Computed values

TiW2NbO8(010) surface (#65), 10.3 Å film | HSE | density of states within about 0.2 eV of the Fermi level 0.311 states/eV per atom
Zr4C2TeSe (P-6m2) | r²SCAN | density of states within about 0.4 eV of the Fermi level 0.239 states/eV per atom
Ag5Bi2O6 (#162), manganese incorporated on the silver sublattice (Mn_Ag) (3-fold site), 1 in 15 | PBEsol+DMFT | largest lasting moment of a d shell in the paramagnet 3.064 μB | largest instantaneous moment of a d shell 3.302 μB
Hf3C2(11-20) surface (#166), 9.8 Å film | HSE | calculated band gap 0.00 eV
CaGe3(101) surface (#139), 12.6 Å film | r²SCAN | density of states within about 0.2 eV of the Fermi level 0.390 states/eV per atom
Ca4In2O (#141), strontium incorporated on the calcium sublattice (Sr_Ca) (13-fold site), 1 in 16 | HSE | density of states within about 0.4 eV of the Fermi level 0.244 states/eV per atom
NbAu2 (I4/mmm) | PET-OMat-S (machine-learned potential) (remark: without LO-TO splitting) | highest zone-center phonon frequency 193 cm-1
IrB (Pnma), (010) surface, 7.7 Å film | HSE (remark: doubtful: it includes the strain energy of another functional's geometry) | surface energy 2.38 J/m2
Ta4B3Sn (P63/mmc), neutral Sn-on-Ta antisite (6-fold site), 48-atom cell | r²SCAN | mean outward shift of the defect site's first shell of neighbours 0.081 Å | largest shift of a host atom 0.089 Å
YCuF6 (R-3), neutral O interstitial, 32-atom cell | LDA | net spin moment of the cell 8.007 μB | largest spin moment on one atom 1.091 μB
USb (Fm-3m), (001) surface, 18.3 Å film | GGA-PBEsol | mean distance to the nearest neighbour 3.030 Å | distance between the film's outermost nuclei 15.81 Å | shortest distance between two atoms 2.967 Å
Mn2CoPd3Ni9 (#8) | PET-OMat-S (machine-learned potential) | formation energy 0.04 eV/atom